Simulation summary

## In4Se3S (space group P3m1)
r²SCAN+D3(BJ) results
computed min. direct gap: 0.911 eV

## α-GaAsO<sub>4</sub>, -2.4% uniaxial strain along [11-20], other dimensions held
HSE06@PBE results
computed min. direct gap: 5.202 eV

## 1T-SnS<sub>2</sub>, +2% uniaxial strain along [1-100], other dimensions held
PBE+D3(BJ) results
computed min. direct gap: 1.534 eV
lab value: unstrained SnS2 (CdI2 type, P-3m1): smallest direct gap 2.88 eV (single crystal, forbidden direct transitions, optical absorption)

## Y4Sc2InGaN8 (space group Pm)
HSE results
computed min. direct gap: 1.816 eV

## orthorhombic Ti<sub>2</sub>N<sub>2</sub>O (space group Cmc2<sub>1</sub>)
GGA-PBE results
computed min. direct gap: 2.124 eV

## monoclinic Rb<sub>2</sub>GeS<sub>3</sub> (space group C2/m), +1% biaxial strain in the (100) plane
PBE0@PBE results
computed min. direct gap: 4.112 eV

## monoclinic ordered Si<sub>2.5</sub>Ge<sub>0.5</sub>N<sub>4</sub> (space group Cc), +6.75% shear strain between [001] and [010]
HSE06@PBE results
computed min. direct gap: 5.605 eV

## rhombohedral ordered MgIn<sub>0.5</sub>Ga<sub>1.5</sub>O<sub>4</sub> (space group R-3m)
r²SCAN results
computed min. direct gap: 3.363 eV